First-principles data

lithium–selenium neutral-atom pair in isolation, ΔE = E_pair − ΣE_atom, lowest electronic state identified | scalar-relativistic Hartree-Fock (remark: not checked against measurements) | pair interaction energy at an interatomic distance of 0.1 Å: 7178.1 eV | pair interaction energy at an interatomic distance of 0.125 Å: 4990.4 eV | pair interaction energy at an interatomic distance of 0.15 Å: 3618.2 eV | pair interaction energy at an interatomic distance of 0.2 Å: 2061.4 eV | pair interaction energy at an interatomic distance of 0.25 Å: 1279.4 eV | pair interaction energy at an interatomic distance of 0.3 Å: 854.3 eV
Al(dmap)I2 adsorbed on Al/Ni-terminated NiAl(110), dmap: 1-dimethylamino-2-propoxide | detailed balance with unit sticking on rev-vdW-DF2 (remark: this method missed its lab check on binding energies; a bond is so stretched that an adsorbate may be little more than its pieces; some starts fell apart, so it may be short-lived) | log10 of the thermal desorption rate constant k_des in s⁻¹ at 200 °C: 0.8 | log10 of the thermal desorption rate constant k_des in s⁻¹ at 300 °C: 3.9 | log10 of the thermal desorption rate constant k_des in s⁻¹ at 400 °C: 6.0
reaction CF2BrCF2Br(g) + e⁻ → CF2BrCF2⁻(g, weakly bound fragment complex) + Br(g), parent molecule: 1,2-dibromotetrafluoroethane | PBE0-D3(BJ)//ωB97X-D3(BJ) (remark: not checked against measurements) | thermodynamic energy threshold E_thr at 0 K: 0.11 eV
single Rh adatom at an A-type step on Rh(111) with Ni in every other edge site | transition-state theory on r2SCAN+rVV10 with PBEsol's prefactor (remark: this method missed its lab check on barriers; the slab's magnetism may be an artefact; the added element's arrangement is assumed; the prefactor is assumed, and may be tenfold off) | push-out rate per path for descending the step at 25 °C: 2.2e+09 s⁻¹ | push-out rate per path for descending the step at 100 °C: 9e+09 s⁻¹ | push-out rate per path for descending the step at 250 °C: 4.5e+10 s⁻¹ | push-out rate per path for descending the step at 400 °C: 1.1e+11 s⁻¹
N(CH3)2 adsorbed on Al/Rh-terminated RhAl(110), lateral cell area: 1.01 nm² | r2SCAN+rVV10//rev-vdW-DF2 (remark: not checked against measurements) | Ē_f per adsorbate (θ = 1.0 nm⁻², zero of energy: CH4(g), NH3(g), H2(g)): 1.49 eV | Ē_f per adsorbate (θ = 2.0 nm⁻², zero of energy: CH4(g), NH3(g), H2(g)): 1.44 eV | Ē_f per adsorbate (θ = 3.0 nm⁻², zero of energy: CH4(g), NH3(g), H2(g)): 1.48 eV | Ē_f per adsorbate (θ = 4.0 nm⁻², zero of energy: CH4(g), NH3(g), H2(g)): 1.45 eV | Ē_f per adsorbate (θ = 4.9 nm⁻², zero of energy: CH4(g), NH3(g), H2(g)): 1.86 eV | Ē_f per adsorbate (θ = 5.9 nm⁻², zero of energy: CH4(g), NH3(g), H2(g)): 2.18 eV
the reaction Ru(C6H6)(chd)* + O* → Ru(cyclo[CCHCHCHCHCH])(chd)* + OH* on Ru(0001), chd: 1,3-cyclohexadiene | optB88-vdW//rev-vdW-DF2 (remark: the same calculation in rev-vdW-DF2 missed its lab check) | barrier height from the separately adsorbed reactants: 1.52 eV
dissociation of adsorbed cyclo[CH2CH2CH2CHCH] into cyclo[CH2CH2CHCHCH]* and H* on Mo(110) | RPBE//rev-vdW-DF2 | barrier height from the adsorbed reactant to the transition state: 0.54 eV | E_TS − E(gas-phase reactant): -0.02 eV
alpha-quartz SiO2 (space group P3221, no. 154), Fe_i defect, total magnetic moment 3 μB for q = +1 and 4 μB for q = 0, metastable configuration at q = 0 | r²SCAN (remark: such energies were too low in their lab check) | vertical absorption energy for exciting an electron from the defect at charge 0 to the conduction band: 3.61 eV | vertical photoluminescence energy for hole capture at charge 0: 3.00 eV
gas-phase reaction ZnMe(CH2tBu) → ZnMe + CH2tBu | r2SCAN-D4//PBE0-D3(BJ) (remark: the same calculation in ωB97M-V missed its lab check) | bond dissociation enthalpy (BDE) at 298 K: 272.0 kJ mol⁻¹
Ag_Al substitution at the Σ3 (112)[1-10] STGB in CsCl-type RuAl, 4.59 at/nm² of solute | PBEsol + Landauer transport (remark: the same calculation in r2SCAN missed its lab check on pure metals' clean boundaries; a lower, rearranged form isn't counted; the solute changed the boundary's structure; may not be converged) | Δγ_GB (specific resistance change from the clean GB): 0.554 fΩ m² | area-normalized resistance: 1.18 fΩ m² | ⟨R⟩, average electron reflection probability: 61.7 % | Landauer conductance per unit area: 0.5243 ×10¹⁵ S/m²
magnesium–titanium neutral-atom pair in isolation, ΔE = E_pair − ΣE_atom, lowest electronic state identified | scalar-relativistic Hartree-Fock (remark: not checked against measurements) | pair interaction energy at an interatomic distance of 1.6 Å: 8.996 eV | pair interaction energy at an interatomic distance of 1.8 Å: 5.573 eV | pair interaction energy at an interatomic distance of 2 Å: 3.570 eV | pair interaction energy at an interatomic distance of 2.2 Å: 2.321 eV | pair interaction energy at an interatomic distance of 2.4 Å: 1.569 eV | pair interaction energy at an interatomic distance of 2.6 Å: 1.098 eV
an isolated pair of neutral Kr and Tl atoms, lowest electronic state found, relative to the separate atoms | scalar-relativistic Hartree-Fock (remark: not checked against measurements; lacks spin-orbit coupling, which matters here) | pair interaction energy at an interatomic distance of 3 Å: 0.403 eV | pair interaction energy at an interatomic distance of 3.25 Å: 0.195 eV | pair interaction energy at an interatomic distance of 3.5 Å: 0.093 eV
the gas-phase dissociation Pd(CO) → Pd + CO | CCSD(T)//ωB97X-D3(BJ) (remark: not checked against measurements) | bond cleavage energy at 0 K: 1.87 eV
bcc Mo(110) / MnP-type PdSi(010) junction, from bottom to top, interface supercell of 15:3 surface cells, strain no more than 2.6%, close-packed rows 2° off those of the crystal before | r²SCAN (remark: this method missed its lab check; an idealized interface) | work of adhesion of PdSi on Mo: 3.52 J/m2
TiAl (space group P4/mmm), randomly placed Al atoms on Ti sites, 2.9 per 100 lattice sites, or 6% of the Ti sites | PBEsol | RMS atomic displacement from lattice sites: 0.04 Å | largest principal strain against the perfect crystal at equal volume (in any cell, uncertain by up to 2 points): 0.4 %
acetic acid adsorbed on bare Ir(111), coverage 0.98 per nm², intact | r2SCAN+rVV10 in VASP (remark: this method missed its lab check) | electronic adsorption energy ΔE_ads, exothermic negative: -0.99 eV